r²SCAN gives Fe₃GaSb₂ (P6/mmm) a formation energy per atom of 0.13 eV/atom.
GGA-PBEsol predicts that ordered Cd₀.₂₅Hg₀.₂₅Zn₀.₅Te (R3m) has a formation energy per atom of -0.31 eV/atom.
optPBE-vdW predicts that Zn2Cd3SeS4 (Cm) has a formation energy per atom of -0.77 eV/atom.
r2SCAN+rVV10 gives AlHfIrRu (F4̄3m) a formation energy per atom of -1.07 eV/atom.
WC gives Cs2NaAsBr2Cl4 (I4/mmm) a formation energy per atom of -1.72 eV/atom.
DFT-LDA predicts that PbSn5S6 (C2/m) (remark: doubtful: it includes the strain energy of another functional's geometry) has a formation energy per atom of -0.52 eV/atom.
TPSS predicts that CaGaNSi (P4/nmm) has a formation energy per atom of -0.55 eV/atom.
GGA-PBEsol gives As₂HfPdSr (I4̄m2) a formation energy per atom of -0.97 eV/atom.